With r2SCAN meta-GGA, we obtain for Pca2₁ Hf$_{0.5}$Zr$_{0.5}$O$_2$ with 6.25% Al on cation sites, compensated by vacancies on 1.56% of O sites ((001) film at -2% biaxial strain, one quasi-random Hf15Zr15Al2O63 cell, lowest unconstrained path found for polarization reversal in 32 formula units) (remark: not checked against measurements) a transition-state energy for polarization switching, relative to the initial polar state of 31.4 meV per formula unit.

With DFT (PBEsol), we obtain for Pca21-phase HfO$_2$ doped with 6.25% Gd and 3.12% Ti (cation-site basis) and containing 1.56% compensating O vacancies (O-site basis) (stress-free, one quasi-random Hf29Gd2TiO63 cell, uniform polarization reversal with the polar and spacer layers swapping roles) (remark: not checked against measurements; another path to the same state is lower) a transition-state energy for polarization switching, relative to the initial polar state of 83.3 meV per formula unit.

With r2SCAN+rVV10, we obtain for Pca2₁ ZrO$_2$ with 6.25% La on cation sites, compensated by vacancies on 1.56% of O sites (stress-free, one quasi-random Zr30La2O63 cell, uniform polarization reversal with oxygen crossing the cation planes, through Pbcm) (remark: not checked against measurements) a transition-state energy for polarization switching, relative to the initial polar state of 123.7 meV per formula unit, an energy offset of the reversed-polarization state from the starting state, without dopant migration of 5.3 meV per formula unit and a switched charge density along c divided by two (P$_s$) of 65.4 μC cm⁻².

Calculations on B-doped wurtzite GaN with B on 4.17% of cation sites ((0001) film at +2% biaxial strain, one quasi-random Ga46B2N48 cell, uniform polarization reversal through the layered hexagonal structure) with r2SCAN meta-GGA (remark: not checked against measurements) yield a transition-state energy for polarization switching, relative to the initial polar state of 452.8 meV per formula unit and an energy offset of the reversed-polarization state from the starting state, without dopant migration of 0.0 meV per formula unit.

With r2SCAN+rVV10, we obtain for Pca2₁ HfO$_2$ with 6.25% Si on the cation sites ((111) film at -2% biaxial strain, one quasi-random Hf30Si2O64 cell, uniform polarization reversal with the polar and spacer layers swapping roles) (remark: not checked against measurements; another path to the same state is lower) a transition-state energy for polarization switching, relative to the initial polar state of 30.3 meV per formula unit.

Calculations on wurtzite AlN with Gd on 16.7% of the cation sites ((0001) film at 0% biaxial strain, one quasi-random Al40Gd8N48 cell, lowest unconstrained path found for polarization reversal in 48 formula units) with HSE06 on r2SCAN+rVV10 geometries (remark: not checked against measurements) yield a transition-state energy for polarization switching, relative to the initial polar state of 60.1 meV per formula unit.

With r2SCAN meta-GGA, we obtain for GaN (wurtzite), Ca content 4.17% and Hf content 4.17% of cation sites (stress-free, one quasi-random Ga44Ca2Hf2N48 cell, uniform polarization reversal through the layered hexagonal structure) (remark: not checked against measurements) a transition-state energy for polarization switching, relative to the initial polar state of 419.1 meV per formula unit, an energy offset of the reversed-polarization state from the starting state, without dopant migration of 3.5 meV per formula unit and a switched charge density along c divided by two (P$_s$) of 128.8 μC cm⁻².

Calculations on Pca2₁ Hf$_{0.5}$Zr$_{0.5}$O$_2$ with 6.25% Gd on cation sites, compensated by vacancies on 1.56% of O sites ((001) film at 0% biaxial strain, one quasi-random Hf15Zr15Gd2O63 cell, uniform polarization reversal with the polar and spacer layers swapping roles) with HSE06 on r2SCAN+rVV10 geometries (remark: not checked against measurements) yield a transition-state energy for polarization switching, relative to the initial polar state of 46.5 meV per formula unit.

Calculations on B-doped wurtzite GaN with B on 16.7% of cation sites ((0001) film at +1% biaxial strain, one quasi-random Ga40B8N48 cell, lowest unconstrained path found for polarization reversal in 48 formula units) with r2SCAN meta-GGA (remark: not checked against measurements) yield a transition-state energy for polarization switching, relative to the initial polar state of 98.3 meV per formula unit.

With r2SCAN meta-GGA, we obtain for Sc-doped wurtzite AlN with Sc on 27.1% of cation sites ((0001) film at -1% biaxial strain, one quasi-random Al35Sc13N48 cell, uniform polarization reversal through the layered hexagonal structure) (remark: not checked against measurements) a transition-state energy for polarization switching, relative to the initial polar state of 357.1 meV per formula unit and an energy offset of the reversed-polarization state from the starting state, without dopant migration of 3.0 meV per formula unit.

Calculations on Pca2₁ HfO$_2$ with 3.12% Mg on cation sites, compensated by vacancies on 1.56% of O sites ((111) film at +2% biaxial strain, one quasi-random Hf31MgO63 cell, lowest unconstrained path found for polarization reversal in 32 formula units) with DFT (PBEsol) (remark: not checked against measurements; the path passes a structure below both polar states) yield a transition-state energy for polarization switching, relative to the initial polar state of 22.6 meV per formula unit.

With DFT (PBEsol), we obtain for Pca21-phase HfO$_2$ doped with 6.25% Y and 3.12% Ti (cation-site basis) and containing 1.56% compensating O vacancies (O-site basis) (stress-free, one quasi-random Hf29Y2TiO63 cell, uniform polarization reversal with oxygen crossing the cation planes, through Pbcm) (remark: not checked against measurements) a transition-state energy for polarization switching, relative to the initial polar state of 154.4 meV per formula unit, an energy offset of the reversed-polarization state from the starting state, without dopant migration of 5.4 meV per formula unit and a switched charge density along c divided by two (P$_s$) of 67.9 μC cm⁻².